{"formula": "MoW₂Si₆ (001)", "sg": "C222", "case": "19.8 Å film", "xc": "GGA-PBEsol", "surface energy [J/m^2]": 2.25}